Formula, Space group, Case, Method, Remark, Result
LiNbO3-type magnesium titanate, R3c, -, PBEsol+DMFT, -, largest lasting moment of a d shell in the paramagnet 0.000 μB; largest instantaneous moment of a d shell 1.169 μB
CoNNi2Ti, P4/mmm, on the lattice of CoPtNi2N, PBEsol+DMFT, -, largest lasting moment of a d shell in the paramagnet 0.441 μB; largest instantaneous moment of a d shell 1.635 μB; mass enhancement of the quasiparticles 1.550
ordered Ta0.5Nb0.5B2, Pmma, 2 + 2 superlattice, PBEsol+DMFT, -, largest lasting moment of a d shell in the paramagnet 0.060 μB; largest instantaneous moment of a d shell 1.677 μB; mass enhancement of the quasiparticles 1.036
YCo2P2, I4/mmm, -2.4% biaxial strain in the (100) plane, PBEsol+DMFT, -, largest lasting moment of a d shell in the paramagnet 0.344 μB; largest instantaneous moment of a d shell 1.371 μB; mass enhancement of the quasiparticles 1.632
Al2Co5La, I4/mmm, -, PBEsol+DMFT, -, largest lasting moment of a d shell in the paramagnet 1.242 μB; largest instantaneous moment of a d shell 1.704 μB; mass enhancement of the quasiparticles 2.974
Re2CoSn3, Cmmm, on the lattice of Mn2CoSn3, PBEsol+DMFT, -, largest lasting moment of a d shell in the paramagnet 0.617 μB; largest instantaneous moment of a d shell 1.500 μB; mass enhancement of the quasiparticles 1.504
TaMoSi4C6, P3m1, -, PBEsol+DMFT, -, largest lasting moment of a d shell in the paramagnet 0.180 μB; largest instantaneous moment of a d shell 1.757 μB; mass enhancement of the quasiparticles 1.052
TaVFe4Ga2, I4/mmm, -, PBEsol+DMFT, -, largest lasting moment of a d shell in the paramagnet 0.160 μB; largest instantaneous moment of a d shell 1.802 μB; mass enhancement of the quasiparticles 1.447
L12 Ni3Sn, Pm-3m, +3% biaxial strain in the (001) plane, PBEsol+DMFT, -, largest lasting moment of a d shell in the paramagnet 0.123 μB; largest instantaneous moment of a d shell 0.999 μB; mass enhancement of the quasiparticles 1.640
manganese diselenide, P6_3/mmc, -, PBEsol+DMFT, not the ground state, largest lasting moment of a d shell in the paramagnet 3.125 μB; largest instantaneous moment of a d shell 3.379 μB
Mg2NiO3, P-3m1, -, PBEsol+DMFT, -, largest lasting moment of a d shell in the paramagnet 1.887 μB; largest instantaneous moment of a d shell 1.915 μB
Ag3Mg2Nb, P4/mmm, -, PBEsol+DMFT, -, largest lasting moment of a d shell in the paramagnet 0.212 μB; largest instantaneous moment of a d shell 1.821 μB; mass enhancement of the quasiparticles 1.114
nickel(II) sulfide, R-3m, -, PBEsol+DMFT, -, largest lasting moment of a d shell in the paramagnet 0.098 μB; largest instantaneous moment of a d shell 1.093 μB; mass enhancement of the quasiparticles 1.296
AlN2Nb2V, Imm2, -, PBEsol+DMFT, -, largest lasting moment of a d shell in the paramagnet 0.458 μB; largest instantaneous moment of a d shell 1.898 μB; mass enhancement of the quasiparticles 1.307
Fe2NVZn, P4/mmm, -, PBEsol+DMFT, not the ground state, largest lasting moment of a d shell in the paramagnet 1.292 μB; largest instantaneous moment of a d shell 2.124 μB; mass enhancement of the quasiparticles 2.887
nickel nitride, P-6m2, on the lattice of Mn3N, PBEsol+DMFT, -, largest lasting moment of a d shell in the paramagnet 0.400 μB; largest instantaneous moment of a d shell 1.120 μB; mass enhancement of the quasiparticles 2.349
InO8Rh3Sr2, R3m, -, PBEsol+DMFT, -, largest lasting moment of a d shell in the paramagnet 0.021 μB; largest instantaneous moment of a d shell 1.000 μB
AgMo2Pt, Pmm2, -, PBEsol+DMFT, -, largest lasting moment of a d shell in the paramagnet 0.133 μB; largest instantaneous moment of a d shell 1.780 μB; mass enhancement of the quasiparticles 1.113
Co3Mo, I4/mmm, -, PBEsol+DMFT, -, largest lasting moment of a d shell in the paramagnet 0.473 μB; largest instantaneous moment of a d shell 1.756 μB; mass enhancement of the quasiparticles 1.627
AlCu3S4, I-42m, -, PBEsol+DMFT, -, largest lasting moment of a d shell in the paramagnet 0.036 μB; largest instantaneous moment of a d shell 0.486 μB; mass enhancement of the quasiparticles 1.033
AuNiSn2, P-3m1, -, PBEsol+DMFT, -, largest lasting moment of a d shell in the paramagnet 0.072 μB; largest instantaneous moment of a d shell 0.957 μB; mass enhancement of the quasiparticles 1.145
3R-copper aluminum oxide, -, +1% biaxial strain in the (10-10) plane, PBEsol+DMFT, -, largest lasting moment of a d shell in the paramagnet 0.000 μB; largest instantaneous moment of a d shell 0.359 μB
ZrTiPt2Si2, P-4m2, -2.4% biaxial strain in the (100) plane, PBEsol+DMFT, -, largest lasting moment of a d shell in the paramagnet 0.049 μB; largest instantaneous moment of a d shell 1.566 μB
CSbTi2, R-3m, -, PBEsol+DMFT, -, largest lasting moment of a d shell in the paramagnet 0.131 μB; largest instantaneous moment of a d shell 1.587 μB; mass enhancement of the quasiparticles 1.144